{"compound": "Ti4 cluster on defective freestanding 1L-MoS2, with 1 of every 16 top-face S atoms missing", "system": "lowest total energy among the structures sampled, no cluster-surface reaction", "method": "HSE06+D3(BJ)//r2SCAN+rVV10", "remark": "the same calculation in r2SCAN+rVV10 missed its lab check; each separated part has a vacancy of its own; rests on an intact structure that is metastable against reacting with the surface; the program warned about an electronic state; the flat form isn't level", "per-atom dissociation energy of the supported cluster into isolated adatoms [eV]": -1.55, "energy to split into supported clusters of 2 and 2 atoms [eV]": -1.61}
{"compound": "a 3-atom Cu cluster on Mo(110)", "system": "lowest form found, unreacted with the surface", "method": "r2SCAN+rVV10", "remark": "this method missed its lab check", "per-atom dissociation energy of the supported cluster into isolated adatoms [eV]": 0.20, "E_detach (one atom to an isolated adatom) [eV]": 0.34, "E_f/atom, referenced to the bulk metal [eV]": 0.18, "binding energy per atom relative to free atoms (positive = bound) [eV]": 3.96}
{"compound": "Ir2 cluster adsorbed on clean RuO2(110)", "system": "lowest total energy among the structures sampled, no cluster-surface reaction", "method": "PBEsol", "remark": "the same calculation in r2SCAN+rVV10 missed its lab check; rests on an intact structure that is metastable against reacting with the surface; the slab's magnetism may be an artefact", "per-atom dissociation energy of the supported cluster into isolated adatoms [eV]": 0.82, "E_detach (one atom to an isolated adatom) [eV]": 1.63, "E_f/atom, referenced to the bulk metal [eV]": 2.81, "binding energy per atom relative to free atoms (positive = bound) [eV]": 5.57}
{"compound": "a 2-atom Ta cluster on Si(111), with one CH3 on each top Si atom", "system": "lowest form found, unreacted with the surface", "method": "HSE06+D3(BJ)//r2SCAN+rVV10", "remark": "the same calculation in r2SCAN+rVV10 missed its lab check; may include a change of the surface itself; rests on an intact structure that is metastable against reacting with the surface; a lower structure may have been missed", "per-atom dissociation energy of the supported cluster into isolated adatoms [eV]": 1.95, "E_detach (one atom to an isolated adatom) [eV]": 3.90}
{"compound": "Ir cluster (n = 2) deposited on α-cristobalite SiO2(101) with 4.9 Q³ (single) silanols per nm²", "system": "lowest total energy among the structures sampled, no cluster-surface reaction", "method": "HSE06+D3(BJ)//r2SCAN+rVV10", "remark": "the same calculation in r2SCAN+rVV10 missed its lab check; may include a change of the surface itself; rests on an intact structure that is metastable against reacting with the surface", "per-atom dissociation energy of the supported cluster into isolated adatoms [eV]": 1.43, "E_detach (one atom to an isolated adatom) [eV]": 2.85}
{"compound": "Ru_5 cluster on 1L-WS2", "system": "lowest total energy among the structures sampled, no cluster-surface reaction", "method": "r2SCAN+rVV10", "remark": "this method missed its lab check", "per-atom dissociation energy of the supported cluster into isolated adatoms [eV]": 1.32, "E_detach (one atom to an isolated adatom) [eV]": 1.85, "E_f/atom, referenced to the bulk metal [eV]": 2.83, "binding energy per atom relative to free atoms (positive = bound) [eV]": 3.84}
{"compound": "5-atom Rh nucleus on a Cu(100) substrate", "system": "lowest total energy among the structures sampled, no cluster-surface reaction", "method": "PBEsol", "remark": "the same calculation in r2SCAN+rVV10 missed its lab check", "per-atom dissociation energy of the supported cluster into isolated adatoms [eV]": 0.69, "E_f/atom, referenced to the bulk metal [eV]": 1.12, "binding energy per atom relative to free atoms (positive = bound) [eV]": 5.56, "energy to split into supported clusters of 3 and 2 atoms [eV]": 1.24}
{"compound": "Al6 cluster adsorbed on clean TiN(100)", "system": "lowest total energy among the structures sampled, no cluster-surface reaction", "method": "PBEsol", "remark": "the same calculation in r2SCAN+rVV10 missed its lab check", "per-atom dissociation energy of the supported cluster into isolated adatoms [eV]": 0.69, "E_f/atom, referenced to the bulk metal [eV]": 0.31, "binding energy per atom relative to free atoms (positive = bound) [eV]": 3.50, "energy to split into supported clusters of 4 and 2 atoms [eV]": 0.69, "energy to split into supported clusters of 3 and 3 atoms [eV]": 1.20}